DFT results

tetragonal CaPdSi3(112) surface (I4mm, No. 107) by DFT-r2SCAN -> surface formation energy 0.95 J/m2
Ag3Au3Sn10P12 (R3m) by r²SCAN+rVV10 -> formation energy per atom -0.05 eV per atom
monoclinic Pb3CrO6 (P21, No. 4) by DFT-HSE06 -> cell volume per atom 17.6 Å^3/atom
monoclinic Na6SrBi2Mg2HgO12 (P2, No. 3) by DFT-r2SCAN -> formation energy per atom -1.76 eV per atom
chalcopyrite ZnSiSb2 by r²SCAN+rVV10 -> formation energy per atom 0.00 eV per atom
Cs4VSe4 (P-43n) by DFT-r2SCAN -> cell volume per atom 41.3 Å^3/atom
As2O2S (P1) by DFT-HSE06 -> calculated minimum direct band gap 3.38 eV
rhombohedral YRh(BO3)2 (R32, No. 155) by DFT-r2SCAN -> shear modulus 74 GPa, modulus of elasticity 194 GPa
tetragonal CoNi4(231) surface (I4/m, No. 87) by DFT-r2SCAN -> surface formation energy 2.46 J/m2
ScHf4N4 (I4/m) by DFT-r2SCAN -> formation energy per atom -1.75 eV per atom
monoclinic NaAlSn5 (P21, No. 4) by r²SCAN+rVV10 -> calculated density 4.84 g/cm³, decomposition energy (negative if stable) 29 meV/atom, E_coh per atom 3.23 eV per atom
pyrochlore Y2Pt2O7, temperature: 300 by Boltzmann equation in r²SCAN -> lattice thermal conductivity (κxx + κyy + κzz)/3 at 300 K (r2SCAN, BTE) 20.52 W/(m·K), lowest directional κL at 300 K (r2SCAN, phonon BTE) 20.52 W/(m·K), κL anisotropy (max/min) at 300 K from the r²SCAN phonon BTE 1.00, average phonon linewidth-to-frequency ratio at 300 K from the Boltzmann transport equation with r2SCAN 1.36 %, relative coherence contribution to the lattice thermal conductivity at 300 K (BTE, r2SCAN) 2.36 %